Calculated properties

Calculations on the (10-12) surface of ScMg3Al4B16 (P6/mmm) with r²SCAN yield a vacuum work function of 4.2 eV. Calculations on Zr4O7F (P-43m) with r²SCAN yield an enthalpy of formation of -3.6 eV per atom.